First-principles data

Crystal	Symmetry	Case	Functional	Remark	Lowest resonance frequency of phonon scattering from scattering phase shifts, sharp and broad resonances alike [THz]
4H-carborundum	#186	Li-on-C substitution (Li$_{\mathrm{C}}$), 4H, C k site, +1 charge state, off-center Li, resembling a vacancy–interstitial pair	r2SCAN + T-matrix	not checked against measurements; the defect's scattering is probably a little low; a charged defect's resonance can depend on the cell's size	5.2